harmonic transition-state theory on r2SCAN+rVV10//rev-vdW-DF2 gives the reaction Ru(dmpd)2* + O* → Ru(CH3C(CH)CHC(CH2)CH3)(dmpd)* + OH* on Ru(10-15) precovered with 5.9 O per nm² (1.69 nm² cell, dmpd: 2,4-dimethylpentadienyl) (remark: the same calculation in rev-vdW-DF2 missed its lab check on clean surfaces' barriers; the layer rearranges into a higher form than its reference, and a lower one may exist; the search may have missed a lower arrangement of the layer; may be too fast, as any rise to the separated fragments isn't counted) a 200 °C forward rate constant per site at unit coverages, log10(k/s⁻¹) of -4.5, a 300 °C forward rate constant per site at unit coverages, log10(k/s⁻¹) of -1.4 and a 400 °C forward rate constant per site at unit coverages, log10(k/s⁻¹) of 0.7.
r2SCAN-D4//ωB97X-D3(BJ) gives electron-impact ion-pair formation from gas-phase AsCl2(NiPr2) yielding AsCl2⁻ and rearranged NiPr2⁺ (remark: not checked against measurements; a ground state's spin is unsure) a thermochemical onset at 0 K of 5.42 eV.
LDA gives monoclinic (P21/c) HfO2 with Si on 6.25% of the cation sites and Ti on 6.25% of the cation sites (stress-free, one quasi-random Hf28Si2Ti2O64 cell) (remark: not checked against measurements; a more distorted form of the stress-free monoclinic phase is lower) a shortest axis of the pseudocubic unit cell of 5.004 angstrom, a length of the middle pseudocubic axis of 5.065 angstrom and a longest pseudocubic lattice parameter of 5.224 angstrom.
r2SCAN predicts that an O atom (bonded to 3 In and 1 Zn; 3.11 Å from the defect) at an O vacancy holding one H (charge -1; as H on metal; the missing O was bonded to 1 In and 2 Ga; nearest metals Ga at 1.7 Å, Ga at 1.8 Å, In at 2.4 Å, Zn at 2.8 Å and Zn at 3.2 Å) in amorphous InGaZnO4 (remark: not checked against measurements; a learned potential made the glass; metals trap two of the electrons, and in HSE06 such forms are almost never as stable as charge +1; without the cell's charged background, about 0.2 eV higher per unit of positive charge; with the core hole its sign may differ) has an initial-state ΔBE(O 1s) vs. the O mean in the defect-free film of -0.46 eV and an initial-state O 1s core-level shift (CLS) from the same atom's binding energy in the pristine structure of -0.19 eV.
HSE06 predicts that oxygen-site arsenic in rutile SnO2 (#136) (charge state +3, As relaxed off-center, resembling an interstitial–vacancy pair) has an arsenic–oxygen separation (3rd closest O atom neighbouring As or its initial position) of 3.65 angstrom and a longitudinal spring constant between arsenic and its 3rd nearest oxygen atom among the neighbors of its relaxed and initial positions of -0.2 eV/Å².
DD-r2SCAN gives Pt on Ga's site in zinc-blende GaP (F-43m) (in its lowest form at each charge) (remark: the spin is unsure; not checked against measurements) an elastic dipole P at charge 0, with Pij = P δij (positive for expansion of the host) of -0.7 eV.
r2SCAN-D4/SMD//B3LYP-D4 predicts that the aqueous cleavage of the Al-N bond of AlCl2(H2O)-NH2 (a cluster model of AlN) by HCl (3 further explicit waters, etchant at 1 mol/L, its parts already together, a path on which the metal first binds the new group) (remark: this method missed its lab check; includes the metal's uptake of water; the metal may hold too few waters) has a ΔG of the reactant complex vs. separated reactants (25 °C) of -41.0 kJ mol⁻¹, a Gibbs energy of activation Δ‡G for TS1 measured from the isolated reactants (formation of the Al-Cl bond, 25 °C) of 6.1 kJ mol⁻¹, a ΔG of the intermediate vs. separated reactants (bond intact, new ligand other than H2O on the metal, 25 °C) of -11.9 kJ mol⁻¹, a relative Gibbs energy of TS2 (Al-N cleavage and H transfer, 25 °C, separated reactants = 0) of 48.1 kJ mol⁻¹ and a product-complex free energy at 25 °C, referenced to the free reactants of -19.1 kJ mol⁻¹.
HSE06 gives carbon-site lead in Si2CN4 (#41) (remark: a further charge may be stable) a most positive thermodynamically stable charge state of 1 e.
rev-vdW-DF2 with HSE06 band edges predicts that Y on Sb's site in BiSbTe3 (P2/m) (an ordered alloy, with the pure elements as reservoirs) (remark: an unsure finite-size correction; not checked against measurements) has a formation energy with the Fermi level at midgap of -3.07 eV and a stable charge state q at midgap EF of 0.00 e.
RPBE on r2SCAN geometries predicts that vacancy-assisted vanadium migration in Ru2Al3 (#139) (substituting for Ru, as a complex with a vacant Ru site) (remark: not checked against measurements) has a solute–vacancy binding energy (positive = attractive) of 0.16 eV.
PBEsol ΔSCF on HSE06 geometries predicts that a Zn atom (bonded to 4 O at 1.90 to 2.12 Å; 2.1 Å from the defect's centre; 5.5 Å into the amorphous In3GaZn2O8 from the interface) at an O vacancy (charge +2; 4.0 Å into the amorphous In3GaZn2O8 from the interface) in a stack of amorphous HfO2 film on amorphous In3GaZn2O8 (remark: atoms' shifts narrowly missed their lab check; one small model of the interface; atoms move off their sites; the defect has rebonded away from its first site) has a Zn 2p binding energy shift with respect to the same atom without the defect of 0.73 eV, a Zn 2p core-level shift in the initial-state approximation, with respect to the same atom in the absence of the defect of 0.82 eV and a final-state contribution to the Zn 2p core-level shift relative to the same atom without the defect of -0.09 eV.
transition-state theory on rev-vdW-DF2//r2SCAN+rVV10 predicts that the reaction O-SiHMe2* + NH3 → O-SiMe2(NH2)* + H2 (co-reactant's ligand exchange; following O-H* + SiH2Me2 → O-SiHMe2* + H2; the grafted Si is bonded to one O of the surface) on α-cristobalite SiO2(101) surface with 4.9 single silanol groups/nm² (cell area 1.63 nm²) (remark: r2SCAN+rVV10 missed its lab check on barriers) has a log10 of the barrier-crossing rate in s⁻¹ per vacant site from the gas phase at 100 °C and 1 Torr of -8.0, a log10 of the barrier-crossing rate in s⁻¹ per vacant site from the gas phase at 200 °C and 1 Torr of -6.2, a log10 of the barrier-crossing rate in s⁻¹ per vacant site from the gas phase at 300 °C and 1 Torr of -5.1, a log10 of the barrier-crossing rate in s⁻¹ per vacant site from the gas phase at 400 °C and 1 Torr of -4.2, a log10 of the first-order rate constant in s⁻¹ for barrier crossing from the adsorbed state at 100 °C of -6.8 and a log10 of the first-order rate constant in s⁻¹ for barrier crossing from the adsorbed state at 200 °C of -3.2.
HSE06 gives silicon-site arsenic complexed with silicon on the carbon site in 4H-SiC (#186) (4H polytype, charge 0, spin 1/2, on the hexagonal site of C and the quasi-cubic site of Si, about Cs symmetry, nucleus: Si with 4 C at 1.86 to 1.89 Å, 2.81 Å from the atom with the most spin, mean of 2 alike) (remark: this charge is never the stable one; the isotropic part lacks core polarization) a ²⁹Si HFC Axx (principal value of smallest magnitude) of -14.7 MHz, a middle principal silicon-29 HFC value by magnitude of -15.1 MHz and a ²⁹Si HF tensor principal value Aii (largest in magnitude) of -16.9 MHz.
HSE06 on r2SCAN+rVV10 geometries predicts that Y in place of Zn at the 180° domain wall on (21-30) in wurtzite ZnO (an IDB* with a kink every 2½ cells, whose step moves those kinks, charge +1, one defect per 89 Å² of wall) (remark: not checked against measurements) has a pristine-wall migration barrier for the same area of wall of 0.486 eV.
RPBE at r2SCAN's lattice predicts that oxygen-site carbon complexed with oxygen-site nitrogen in alpha-Al2O3 (q = +2, point group C1) has a bond length r(C–N) in the defect centre of 1.415 angstrom.
HSE06 on r2SCAN geometries predicts that an O atom (bonded to 1 Ga and 2 Zn; to 1 In, 1 Ga and 2 Zn without the defect; 3.46 Å from the defect) at an O vacancy (charge +2; the missing O was bonded to 1 In, 1 Ga and 2 Zn; nearest metals Zn at 2.1 Å, Zn at 2.3 Å, Ga at 2.3 Å, In at 2.6 Å and Ga at 2.9 Å) in a-In–Ga–Zn–O with cation ratio In:Ga:Zn = 1:1:4 (remark: such values missed their lab check; a learned potential made the glass) has a ¹⁷O NMR quadrupolar coupling parameter C_Q of 2.34 MHz.
HSE06 on r2SCAN geometries gives an O atom (bonded to 2 In and 2 Zn; to 3 In and 1 Zn without the defect; 3.18 Å from the defect) at an O vacancy holding one H (charge -1; as H on metal; the missing O was bonded to 4 Zn; nearest metals Zn at 1.8 Å, Zn at 1.9 Å, Zn at 2.1 Å, Zn at 2.1 Å and Ga at 3.5 Å) in amorphous In-Ga-Zn oxide (In:Ga:Zn = 5:1:6) (remark: such values missed their lab check; a learned potential made the glass; it may ionize in a larger cell; metals trap two of the electrons, and in HSE06 such forms are almost never as stable as charge +1) a ¹⁷O NMR quadrupolar coupling parameter C_Q of -2.73 MHz.
RPBE//r2SCAN+rVV10 gives the etch step *NH + HBr(g) → Br (on 3 Mo) + *NH-H (HBr splitting its H-Br bond; once the site has reacted with 1 HBr) on Mo2N(001) (β phase, bare surface) (1.44 nm² supercell) (remark: not checked against measurements; its electronic state is in doubt; r2SCAN+rVV10's magnetism here may be an artefact; the surface is metastable, as it has a lower form) a reaction energy relative to the separated reactants of -1.45 eV.
rev-vdW-DF2 gives the surface reaction cyclo[CCHCHCHCHCH]* → cyclo[CCCHCHCHCH]* + H* over the Si-terminated (110) plane of Mo5Si3 (remark: this method missed its lab check) a forward barrier Ea,fwd, referenced to the adsorbed reactant of 0.77 eV.
TASK on r2SCAN geometries predicts that InAs (F-43m) at a substitutional Sc doping level of 5.6×10²⁰ cm⁻³ (In-site dopant fraction x = 3.12%) (regular array of uncharged dopant atoms, r2SCAN+rVV10-optimized cell of the undoped host, spin-orbit effects omitted) (remark: not checked against measurements) has a conduction-band velocity normalised to the undoped value, after correction for supercell folding, at the energy to which one electron per dopant would fill the band of 0.89, a retained spectral weight (unfolded conduction band, at the level for 1 electron/dopant) of 86 %, a Sc character of the conduction band at the Fermi level corresponding to one electron per dopant of 5.1 % and a contribution of the replaced host atom to the conduction band before doping, at the Fermi level for one electron per dopant of 1.8 %.
rev-vdW-DF2 gives the band of the Al-O stretch of OH bonded to Al and Hf (one mode per cell) at the reacting site after the step O-H* + Hf(NMe2)4 → O-Hf(NMe2)3* + HNMe2 on saturated AlN(10-10) with one Al–OH bond per topmost Al and one N–H bond per topmost N (0.9 nm² surface cell) (remark: the product may have lower forms) an ω_harm of 726 1/cm.
HISS predicts that an interface-adjacent O vacancy for o-HfO2(100) on a-SiO2 (interface 1, 4.5 Å deep in orthorhombic HfO2, Hf coordination 3) (remark: one site in one model; the same calculation in HSE06 missed its lab check) has an effective correlation energy U (negative for negative-U behavior), charge state 0 of 1.38 eV and an effective correlation energy U (negative for negative-U behavior), charge state -1 of -0.30 eV.
PBEsol on rescaled r2SCAN geometries predicts that C trapped at a vacancy of Ir in IrO2 (#136) (C at a site neighboring 3 O) (remark: not checked against measurements) has a vacancy trapping energy of interstitial carbon neglecting zero-point energy (positive when trapping is favorable) of 4.44 eV and a C–vacancy binding energy (relative to interstitial C, positive for attraction, with r2SCAN ZPE correction) of 4.41 eV.
optB88-vdW//rev-vdW-DF2 gives the reaction Ir(MeCp)(cod)* → Ir(cyclo[CCH2CH2CHCHCH2CH2CH])(MeCp)* + H* on Ir(100) (cod: 1,5-cyclooctadiene) (remark: this method puts whole depositions too far uphill; an adsorbate's ring lies on the surface, and has nearly left its metal) an energy of reaction with all species adsorbed separately of -3.24 eV.